{"formula": "LaRh2P2", "sg": "P3221", "case": "neutral Rh_i, 30 atoms/cell", "xc": "r2SCAN", "largest displacement of a host atom [Å]": 0.411}